## ScC3O6H3 (R3m)
PBEsol results
K0: 90 GPa